Calculated properties

Calculations on tetragonal Sr₄GeP (P4/mmm) with DFT (r2SCAN) yield a bulk modulus of 34 GPa.
Calculations on orthorhombic CeNiAl₄ (Cmcm) with DFT (r2SCAN) yield a bulk modulus of 88 GPa.
With r2SCAN+rVV10, we obtain for Hf3CBi2 (Immm) a bulk modulus of 59 GPa.
Calculations on Ca4SiP (P4/mmm) with DFT (r2SCAN) yield a bulk modulus of 44 GPa.